Simulation summary

atomic I adsorbed on Al/Ni-terminated NiAl(110) precovered with 3.2 I per nm², surface cell area 0.94 nm² | rev-vdW-DF2 (remark: this method missed its lab check on clean surfaces) | binding energy to the surface (negative if bound): -2.81 eV | adsorption energy difference from the bare surface (positive if weaker): -0.07 eV
PEt3 adsorbed on α-cristobalite SiO2(101) with 4.9 single silanols per nm², intact molecule, surface coverage 0.61 nm^-2 | r²SCAN+rVV10 (remark: this method missed its lab check) | ΔE_ads (negative means binding): -0.86 eV
Zr(NMe2)4 adsorbed on bare anatase TiO2(101), intact molecule, surface coverage 0.52 nm^-2 | RPBE-D3//r²SCAN+rVV10 (remark: not checked against measurements; partly dissociated, with a bond stretched by over 18%) | ΔE_ads (negative means binding): -2.94 eV
O3(ads) on surface-fluorinated α-phase Al2O3(0001) with 15.3 bridging F per 100 Å², intact molecule, surface coverage 0.73 nm^-2 | ωB97M-V//r²SCAN+rVV10 (remark: not checked against measurements) | ΔE_ads (negative means binding): -0.18 eV
HCl over fluorinated β-Ga2O3(010) bearing F at 2.9 nm⁻² in terminal and 8.7 nm⁻² in bridging sites, intact molecule, surface coverage 0.73 nm^-2 | RPBE-D3//r²SCAN+rVV10 (remark: not checked against measurements; partly dissociated, with a bond stretched by over 18%; the surface is metastable, as it has a lower form) | ΔE_ads (negative means binding): -0.67 eV
CH4 adsorbed on the Ni(111) surface | optB88-vdW//rev-vdW-DF2 (remark: the same calculation in rev-vdW-DF2 missed its lab check) | binding energy to the surface (negative if bound): -0.17 eV
Ta(NtBu)(NEt2)3 adsorbed on Ge(100)-(2×1), with one Cl on each dimer atom, coverage 0.39 per nm², intact | rev-vdW-DF2//r²SCAN+rVV10 (remark: not checked against measurements; the gap nearly closes, so it's sensitive to the cell and method) | ΔE_ads (negative means binding): -0.72 eV
H adatom on the clean buckled-dimer Si(100)-p(2×2) surface, surface coverage 0.85 /nm² | RPBE-D3//r²SCAN+rVV10 (remark: the same calculation in r2SCAN+rVV10 missed its lab check) | ΔE_ads (negative means binding): -2.98 eV | E_ads (vs. ½ H2): -0.69 eV
HfCl4 on rutile GeO2(110) with a fluorinated surface of 5.6 terminal and 5.6 bridging F per nm², intact molecule, surface coverage 0.93 nm^-2 | rev-vdW-DF2//r²SCAN+rVV10 (remark: not checked against measurements; depends on the slab's thickness) | ΔE_ads (negative means binding): -0.38 eV
SiMe3Cl adsorbed on GaN(0001), with OH on three in four of the top Ga atoms and H2O on the rest, coverage 0.95 per nm², intact | rev-vdW-DF2//r²SCAN+rVV10 (remark: not checked against measurements; the slab has an unscreened polarization field; the surface is metastable, as it has a lower form; at best metastable, as a reacted form is lower in r2SCAN+rVV10) | ΔE_ads (negative means binding): -0.39 eV
HMe-amd adsorbed on Ni/Si-terminated NiSi(111), HMe-amd: N,N'-dimethylacetamidine | r²SCAN+rVV10//rev-vdW-DF2 (remark: the same calculation in rev-vdW-DF2 missed its lab check) | binding energy to the surface (negative if bound): -2.82 eV | reaction energy to form it from the gases CH4, NH3 and H2: 2.33 eV
Si3H8* on Si-terminated CoSi2(111) | optB88-vdW//rev-vdW-DF2 (remark: the same calculation in rev-vdW-DF2 missed its lab check; an adsorbed state has a lower form, perhaps behind a barrier) | binding energy to the surface (negative if bound): -0.63 eV | formation energy ΔE_f with respect to gaseous SiH4 and H2: -0.43 eV
SiHI3 adsorbed on Si-terminated Mo5Si3(110) | optB88-vdW//rev-vdW-DF2 (remark: the same calculation in rev-vdW-DF2 missed its lab check) | binding energy to the surface (negative if bound): -0.92 eV | reaction energy to form it from the gases HI, SiH4 and H2: -2.98 eV
Al(CH3)2F adsorbed at the Al-terminated γ-TiAl(110) surface | r²SCAN+rVV10//rev-vdW-DF2 (remark: the same calculation in rev-vdW-DF2 missed its lab check; the slab's lower magnetic state isn't used) | binding energy to the surface (negative if bound): -1.66 eV | formation energy relative to Al(s), CH4(g), HF(g) and H2(g): -1.66 eV
SiCl4 adsorbed on Ir(111) | optB88-vdW//rev-vdW-DF2 (remark: the same calculation in rev-vdW-DF2 missed its lab check) | binding energy to the surface (negative if bound): -0.59 eV | reaction energy to form it from the gases HCl, SiH4 and H2: -3.85 eV
CH3C(CH3)O/TiN(100) with mixed N/Ti termination | r²SCAN+rVV10//rev-vdW-DF2 (remark: the same calculation in rev-vdW-DF2 missed its lab check) | binding energy to the surface (negative if bound): -1.32 eV | reaction energy to form it from the gases CH4, H2O and H2: 1.92 eV
Ru(EtCp)2 adsorbed on hydroxylated bixbyite Y2O3(111), with 3.1 bridging OH per nm², intact molecule, surface coverage 0.52 nm^-2 | ωB97M-V//r²SCAN+rVV10 (remark: not checked against measurements) | ΔE_ads (negative means binding): -1.25 eV
Al(Me-amd)(C2H5)2 adsorbed on Al/Rh-terminated RhAl(110), Me-amd: N,N'-dimethylacetamidinate | optB88-vdW//rev-vdW-DF2 (remark: the same calculation in rev-vdW-DF2 missed its lab check) | binding energy to the surface (negative if bound): -1.84 eV | formation energy relative to Al(s), CH4(g), NH3(g) and H2(g): 3.98 eV
Si2H6 on O/Ru(0001) at an O precoverage of 5.9 atoms/nm², surface cell area 1.02 nm² | RPBE//rev-vdW-DF2 (remark: the same calculation in rev-vdW-DF2 missed its lab check on clean surfaces; an adsorbate has partly split; it may split as it lands) | binding energy to the surface (negative if bound): -2.53 eV
Mo(CH2CHCH2)Cp(CO)2 adsorbed on Mo(110) precovered with 11.4 H per nm², surface cell area 1.75 nm² | RPBE//rev-vdW-DF2 (remark: the same calculation in rev-vdW-DF2 missed its lab check on clean surfaces; an adsorbed state may be short-lived) | binding energy to the surface (negative if bound): -0.31 eV
SO2 on beta-Si3N4 (0001) having 6.0 NH2/nm² plus 6.0 NH/nm², intact molecule, surface coverage 0.67 nm^-2 | HSE06-D3//r²SCAN+rVV10 (remark: not checked against measurements) | ΔE_ads (negative means binding): -0.69 eV
Me3Ga on the clean (10-10) face of AlN, intact molecule, surface coverage 1.08 nm^-2 | RPBE-D3//r²SCAN+rVV10 (remark: not checked against measurements; partly dissociated, with a bond stretched by over 18%; at best metastable, as a reacted form is lower in r2SCAN+rVV10) | ΔE_ads (negative means binding): -1.78 eV
BH3 adsorbed on Rh(211) | optB88-vdW//rev-vdW-DF2 (remark: the same calculation in rev-vdW-DF2 missed its lab check) | binding energy to the surface (negative if bound): -2.51 eV
acetic acid adsorbed on hydroxylated monoclinic HfO2(-111), with 2.3 terminal OH and 2.3 bridging OH per nm², intact molecule, surface coverage 0.76 nm^-2 | RPA+rSE@PBEsol//r²SCAN+rVV10 (remark: not checked against measurements; at best metastable, as a reacted form is lower in r2SCAN+rVV10) | ΔE_ads (negative means binding): -1.60 eV